DFT results

Task: estimate the WC result for CoCu (space group R-3m).
Answer: formation energy 0.15 eV/atom